DFT results

Calculations on Br2 Mg1 (R$\bar{3}$m, No. 166) with HSE06@PBE yield a theoretical direct band gap of 5.578 eV. Experimentally, Br2 Mg1 (P-3m1) has a band gap of 8.2 eV. With PBEsol, we obtain for Hf1 Nb2 O8 Zr1 (Pmm2, No. 25) a cell volume per atom of 10.6 Å³ per atom. With PBEsol, we obtain for Hf1 O6 Ta2 (P$\bar{3}$m1, No. 164) a formation enthalpy of -2.82 eV atom⁻¹. Calculations on L12 Pt$_3$Sn (under 7.5 GPa) with r2SCAN yield a min. optical phonon freq. at Γ (imag. as negative) of 97.44 cm⁻¹.